Simulation summary

SevenNet-l3i5 (machine-learned potential) gives half-Heusler YPdSb (space group F-43m) (-3.6% biaxial strain in the (001) plane) a strain energy Es of 25.76 meV atom⁻¹ and an average in-plane stress (σxx + σyy)/2 (tensile > 0) of -4.894 GPa.
r2SCAN+D3(BJ) gives HfS2 (space group R-3m) (-0.5% uniaxial strain along [0001]) a strain energy Es of 0.101 meV atom⁻¹ and an applied uniaxial stress (σ > 0 for tension) of -0.175 GPa.
PET-MAD-S 1.6 (machine-learned potential) predicts that In1 N4 Sc2 Y1 (space group I4/mmm) (-1% [110] uniaxial strain) has a strain energy Es of 1.182 meV atom⁻¹ and an applied uniaxial stress (σ > 0 for tension) of -3.060 GPa.
Stillinger-Weber (force field) predicts that S1 Te1 Zn2 (space group P3m1) (+2% [11-20] uniaxial strain) has a strain energy Es of 3.332 meV atom⁻¹ and an applied uniaxial stress (σ > 0 for tension) of 2.105 GPa.
MACE-MPA-0 (machine-learned potential) predicts that Cs1 P3 Zn4 (space group P4/mmm) (-1.2% [001] uniaxial strain) has a strain energy Es of 0.363 meV atom⁻¹ and an applied uniaxial stress (σ > 0 for tension) of -0.433 GPa.
MACE-MPA-0 (machine-learned potential) gives Mg3 N3 Ta1 (space group Cmcm) (under biaxial strain of +2% in the (100) plane, other dimensions fixed) a strain energy Es of 6.465 meV atom⁻¹ and an average in-plane stress (σxx + σyy)/2 (tensile > 0) of 3.708 GPa.
PBEsol predicts that Cd1 Se3 Te1 Zn3 (space group Cm) (-1.5% [001] uniaxial strain) has a strain energy Es of 1.023 meV atom⁻¹ and an applied uniaxial stress (σ > 0 for tension) of -0.862 GPa.
optB88-vdW predicts that L12 Pt3Ni (space group Pm-3m) (shear strain of +4.5% between the [110] and [001] directions) (remark: doubtful) has a strain energy Es of 8.739 meV atom⁻¹.
PBEsol predicts that MgPb5SSe5 (space group P2/m) (+4.5% biaxial strain in the (001) plane, other dimensions held) has a strain energy Es of 36.43 meV atom⁻¹ and an average in-plane stress (σxx + σyy)/2 (tensile > 0) of 4.290 GPa.
r²SCAN predicts that Al1 Ga1 N3 Sc1 (space group P3m1) (-1% [1-100] uniaxial strain) has a strain energy Es of 1.284 meV atom⁻¹ and an applied uniaxial stress (σ > 0 for tension) of -4.123 GPa.
PBEsol+D3 predicts that Ga1 Li2 Te4 Tl1 (space group I-4) (+1% [001] uniaxial strain) has a strain energy Es of 0.193 meV atom⁻¹ and an applied uniaxial stress (σ > 0 for tension) of 0.198 GPa.
r²SCAN gives Al1 Ga1 In2 Se4 (space group P1) (+0.8% (001) biaxial strain) a strain energy Es of 0.493 meV atom⁻¹ and an average in-plane stress (σxx + σyy)/2 (tensile > 0) of 0.392 GPa.